rev-vdW-DF2 with HSE06 band edges gives a Na interstitial (Na_{i}) in hexagonal boron nitride (Δμ_i = 0 for all elements, relative to the elemental phases) (remark: a lower state may be missing; not checked against measurements) a formation energy with the Fermi level at midgap of 0.97 eV and an equilibrium charge state for a mid-gap Fermi level of 1 e.

r²SCAN+rVV10 with HSE06 band edges gives a F-for-Se substitution (F_{Se}) in Ge4Se3S (P-1, no. 2) (ordered alloy, Wyckoff site 2i with 3 Ge neighbors at an average distance of 2.57 Å, chemical potentials of the pure elements) (remark: not checked against measurements) a formation energy with the Fermi level at midgap of -1.51 eV and an equilibrium charge state for a mid-gap Fermi level of 1 e.